Simulation summary

Q: What does r²SCAN+rVV10 with HSE06 band edges give for a tetragonal V₃B₂(100) contact to tetragonal ZnSnAs₂(100) (remark: this method failed a lab check: a barrier's change between two metals on one substrate)?
A: The Schottky barrier height for electrons is 0.114 eV and the Schottky barrier height for holes is 0.529 eV.

Task: estimate the r²SCAN+rVV10 with HSE06 band edges result for Pm-3m VRh3(110) on Pnma CaSnO3(010), fit 2 (remark: this method failed a lab check: a barrier's change between two metals on one substrate).
Answer: Schottky barrier height for electrons 0.955 eV and Schottky barrier height for holes 3.25 eV

Task: estimate the r²SCAN+rVV10 with HSE06 band edges result for a TaN(100) contact to single-layer PdSe₂ (remark: the sheet didn't stay whole; this method failed a lab check: a barrier's change between two contacts, against spectra).
Answer: Schottky barrier height for electrons 0.866 eV and Schottky barrier height for holes 1.38 eV

Q: What does r²SCAN+rVV10 with HSE06 band edges give for a monoclinic CuAl(112̄) contact to orthorhombic Zn₂SnO₄(100) [spinel (110)] (remark: this method failed a lab check: a barrier's change between two metals on one substrate)?
A: The Schottky barrier height for electrons is -0.00763 eV and the Schottky barrier height for holes is 2.82 eV.

Task: estimate the r²SCAN with HSE06 band edges result for the Ca/GaSb(001) metal-semiconductor junction (remark: this method failed a lab check: a barrier's change between two contacts on one III–V crystal; this method failed a lab check: a barrier's change between two nitrides or other such compounds on Si or Ge).
Answer: Schottky barrier height for electrons -0.211 eV and Schottky barrier height for holes 0.748 eV

Task: estimate the r²SCAN+rVV10 with HSE06 band edges result for Pbcn W2C(111) on Pnma Sr3SiO(010) (remark: this method failed a lab check: a barrier's change between two metals on one substrate).
Answer: Schottky barrier height for electrons 0.699 eV and Schottky barrier height for holes -0.0153 eV

Task: estimate the r²SCAN+rVV10 with HSE06 band edges result for Pm-3m NiAl(110) on Pnma CaZrO3(001) (remark: this method failed a lab check: a barrier's change between two metals on one substrate).
Answer: Schottky barrier height for electrons 1.81 eV and Schottky barrier height for holes 3.82 eV

Task: estimate the r²SCAN+rVV10 with HSE06 band edges result for a face-centered cubic Ag(100) contact to orthorhombic ThS₂(100) (remark: this method failed a lab check: a barrier's change between two metals on one substrate).
Answer: Schottky barrier height for electrons -0.220 eV and Schottky barrier height for holes 1.87 eV

Q: What does r²SCAN+rVV10 with HSE06 band edges give for Pmmn Ag3Sn(100) on R-3 CaSnF6(01-12) (remark: this method failed a lab check: a barrier's change between two metals on one substrate)?
A: The Schottky barrier height for electrons is 1.09 eV and the Schottky barrier height for holes is 6.88 eV.

Task: estimate the r²SCAN+rVV10 with HSE06 band edges result for a monoclinic ZrTe₃(001) contact to hexagonal BaAgP(101̄0) (remark: this method failed a lab check: a barrier's change between two metals on one substrate).
Answer: Schottky barrier height for electrons 0.878 eV and Schottky barrier height for holes -0.143 eV

Task: estimate the r²SCAN+rVV10 with HSE06 band edges result for an Os(0001) contact to single-layer GaSe (remark: this method failed a lab check: a barrier's change between two contacts, against spectra).
Answer: Schottky barrier height for electrons 0.833 eV and Schottky barrier height for holes 2.15 eV

Q: What does r²SCAN+rVV10 with HSE06 band edges give for I41md NbAs(101) on C2/m BaBiO3(10-1) (remark: this method failed a lab check: a barrier's change between two metals on one substrate)?
A: The Schottky barrier height for electrons is -0.144 eV and the Schottky barrier height for holes is 0.732 eV.

Q: What does r²SCAN+rVV10 with HSE06 band edges give for a monoclinic Hf₂Te(001) contact to tetragonal AuI(001) (remark: this method failed a lab check: a barrier's change between two metals on one substrate)?
A: The Schottky barrier height for electrons is 1.48 eV and the Schottky barrier height for holes is 0.620 eV.

Task: estimate the r²SCAN with HSE06 band edges result for the Gd/InAs(110) metal-semiconductor junction (remark: this method failed a lab check: a barrier's change between two contacts on one III–V crystal; this method failed a lab check: a barrier's change between two nitrides or other such compounds on Si or Ge; 4f levels left out).
Answer: Schottky barrier height for electrons -0.539 eV and Schottky barrier height for holes 0.788 eV

Q: What does r²SCAN+rVV10 with HSE06 band edges give for a face-centered cubic Au(110) contact to tetragonal AgAlSe₂(101) (remark: this method failed a lab check: a barrier's change between two metals on one substrate)?
A: The Schottky barrier height for electrons is 1.11 eV and the Schottky barrier height for holes is 1.20 eV.

Task: estimate the r²SCAN+rVV10 with HSE06 band edges result for a tetragonal CuAl₂(101) contact to tetragonal K₂HgO₂(101), fit 3 (remark: this method failed a lab check: a barrier's change between two metals on one substrate).
Answer: Schottky barrier height for electrons 0.439 eV and Schottky barrier height for holes 2.85 eV

In experiments on Au on HfO2, the Schottky barrier for electrons is 3.7 eV (ALD film on (100) Si, internal photoemission).
Task: estimate the r²SCAN+rVV10 with HSE06 band edges result for a face-centered cubic Au(111) contact to HfO₂(010) [Pbca], fit 2 (remark: this method failed a lab check: a barrier's change between two metals on one substrate).
Answer: Schottky barrier height for electrons 2.32 eV and Schottky barrier height for holes 3.69 eV

Task: estimate the r²SCAN+rVV10 with HSE06 band edges result for a face-centered cubic Ag(110) contact to rhombohedral RbSmS₂(0001), fit 2 (remark: this method failed a lab check: a barrier's change between two metals on one substrate; 4f levels left out).
Answer: Schottky barrier height for electrons 2.83 eV and Schottky barrier height for holes 0.263 eV

Q: What does r²SCAN+rVV10 with HSE06 band edges give for a cubic Laves phase YPt₂(100) contact to orthorhombic AlInN₂(010) [wurtzite (10-10)] (remark: this method failed a lab check: a barrier's change between two metals on one substrate)?
A: The Schottky barrier height for electrons is 0.914 eV and the Schottky barrier height for holes is 1.60 eV.

Q: What does r²SCAN+rVV10 with HSE06 band edges give for a Nb(110) coating on CaZrO₃(001)?
A: The Schottky barrier height for electrons is 0.886 eV.

Task: estimate the r²SCAN+rVV10 with HSE06 band edges result for I4/mmm TiAl3(001) on P4/nmm SnO(001) (remark: this method failed a lab check: a barrier's change between two metals on one substrate).
Answer: Schottky barrier height for electrons -0.0369 eV and Schottky barrier height for holes 0.279 eV

Q: What does r²SCAN with HSE06 band edges give for the Ti₂AlC/AlGaAs₂(001) metal-semiconductor junction (remark: this method failed a lab check: a barrier's change between two contacts on one III–V crystal; this method failed a lab check: a barrier's change between two nitrides or other such compounds on Si or Ge)?
A: The Schottky barrier height for electrons is 0.773 eV and the Schottky barrier height for holes is 0.966 eV.

Q: What does r²SCAN+rVV10 with HSE06 band edges give for a face-centered cubic Au(100) contact to tetragonal NdOBr(001) (remark: this method failed a lab check: a barrier's change between two metals on one substrate; 4f levels left out)?
A: The Schottky barrier height for electrons is 2.24 eV and the Schottky barrier height for holes is 3.25 eV.

Q: What does r²SCAN with HSE06 band edges give for the HfGe/Si(110) metal-semiconductor junction?
A: The Schottky barrier height for electrons is 0.310 eV and the Schottky barrier height for holes is 0.809 eV.